Simulation summary

Ni12B3P(1 1 0) surface (Pm, no. 6), spin polarization neglected / PBEsol / surface energy γ 2.43 J m⁻²
Ta4CoSi (Cmmm) / r²SCAN / volume 15.7 A^3/atom
FeNbO4 (C2/m, no. 12) / r2SCAN+U / site magnetic moment (max.) 3.93 Bohr magnetons / J_s 0.00 T / energy change from FM to the most stable non-FM ordering -85.7 meV per magnetic atom
AgPbZrNbO6 (R3, no. 146) / r²SCAN / bulk modulus B_0 130 GPa